DFT results

When LuLiTeS (P3m1) is calculated with r²SCAN+rVV10 shifted to the HSE06 gap, the calculated excess of the optical onset over the energy gap is 1.13 eV, the energy at which direct absorption first reaches 10 per micrometre is 3.61 eV, the direct optical absorption coefficient α at λ = 589 nm is 0.00 per μm and the limiting efficiency of a 0.5-micrometre-thick solar cell based on the direct absorption spectrum is 0.6 %.
We ran r²SCAN+rVV10 on C3S2Cl4 (P2_1/c) and found that its average Bader volume of C is 9.2 Å³, its average Bader volume of S is 22.6 Å³ and its average Bader volume of Cl is 29.2 Å³.
We ran r2SCAN on CrMn5Fe2 (I4/mmm) and found that its reflectance dip wavelength is 480 nm and its reflectivity at the dip is 50 %.
We ran r2SCAN on La2C2O (C2/c) and found that its hyperbolic spectral bandwidth Δ(ħω) is 1.02 eV and its avg. Im ε_inter for λ from 800 to 2500 nm is 15.
We ran r2SCAN on Os2Cd2O7 (Fd-3m) and found that its number of 4d electrons per cadmium atom in filled states is 9.9, its Cd 4d-band center vs. VBM (occupied states) is -7.53 eV, its number of 5d electrons per osmium atom in filled states is 5.3, its Os 5d-band center vs. VBM (occupied states) is -4.65 eV, its number of 2p electrons per oxygen atom in filled states is 5.0 and its O 2p-band center vs. VBM (occupied states) is -4.35 eV.
We ran r2SCAN on UAc2As2N2 (C2/m) and found that its number of 5f electrons per uranium atom in filled states is 2.8, its U 5f-band center vs. VBM (occupied states) is -1.73 eV, its number of 4s electrons per arsenic atom in filled states is 1.5, its As 4s-band center vs. VBM (occupied states) is -9.37 eV, its number of 4p electrons per arsenic atom in filled states is 3.6 and its As 4p-band center vs. VBM (occupied states) is -1.30 eV.
We ran r2SCAN on Nb3Hf2P2 (C2/m) and found that its E_form is -0.87 eV atom⁻¹.
When CaMgPt2 (Pmmm) is calculated with r2SCAN, the Ca 3d partial density of states at the Fermi level per eV per Ca atom is 0.19 and the Pt 5d partial density of states at the Fermi level per eV per Pt atom is 0.13.
When VTaAm2O6 (P2_1/c) is calculated with r²SCAN+U, the atomic volume is 12.7 Å3/atom.
We ran r2SCAN on La4Pt3Cu (Pmm2) and found that its atomic volume is 25.3 Å3/atom.
We ran r2SCAN on UCoSe3 (Pnma) and found that its calculated band gap in the semiconducting spin channel is 1.42 eV.
We ran HSE06 on KTiSn2Cl8 (P2/m) and found that its calculated smallest direct gap is 2.57 eV and its calculated band gap in the presence of spin-orbit coupling is 2.53 eV.
We ran r2SCAN on VLi2PN4 (I-4) and found that its average Bader volume of Li is 3.3 Å³, its average Bader volume of V is 7.8 Å³, its average Bader volume of P is 3.6 Å³ and its average Bader volume of N is 16.3 Å³.
When VNi3Te4 (P-43m) is calculated with r2SCAN, the interband part of Im ε(ω) at a photon energy of 3 eV is 9.6 and the interband part of Im ε(ω) at a photon energy of 5 eV is 8.1.
When TlMnCrS3 (P21/m) is calculated with r2SCAN, the magnetic moment per atom is 0.00 μB/atom.
We ran r²SCAN+U on PaMnCo2O6 (P1) and found that its E_form is -2.32 eV atom⁻¹.